Computed values

With r²SCAN, we obtain for La4Pd12Zn (Im-3m) a dNN(Pd–Zn) of 2.48 Å, a shortest Pd–Pd distance of 2.81 Å and a dNN(La–Pd) of 3.04 Å.